Computed values

* NiCu5Al4 (space group Cm): AM05 D(E) averaged from about 0.4 eV below to about 0.4 eV above E_F 0.320 states/eV per atom